DFT results

According to DFT-r2SCAN, Cs₅AuSn₄ (P2₁, monoclinic) has a volume of 47 Å³/atom. According to r2SCAN+rVV10, GeNBr (P2₁, monoclinic) has a density of 4.07 g/cm³ and a cohesive energy of 3.82 eV/atom. At the r2SCAN+rVV10 level, WSi₂N₄ (P6₃/mmc, hexagonal) shows an energy of formation of -1.2 eV/atom. According to DFT-r2SCAN, Ni₂CoGe (I4/mmm, tetragonal) has a density of 9.17 g/cm³, an energy above competing phases of 84 meV/atom, a cohesive energy of 4.59 eV/atom and a states at Fermi level of 0.39 per eV per atom. At the DFT-r2SCAN level, TmHf5NiGe2 (Amm2) (remark: 4f levels left out) shows a calculated band gap of 0.0 eV. According to DFT-r2SCAN, VWC2 (R3m) has a volume of 10 Å³/atom. According to r2SCAN+rVV10, BaZnSb₂ (I4/mmm, tetragonal) has a density of 6.23 g/cm³, an energy above competing phases of 7 meV/atom, a cohesive energy of 3.12 eV/atom and a states at Fermi level of 0.13 per eV per atom. Experimentally, it has a density of 6.12 g/cm³ (SrZnBi2 type, single crystal, X-ray density, X-ray diffraction). According to DFT-r2SCAN, Ba₃SrCuO₅ (Cmcm, orthorhombic) has a largest atomic moment of 0.48 μB, a magnetisation of 0.00 T and a lead of parallel spins over the best other order of -78 meV per magnetic atom.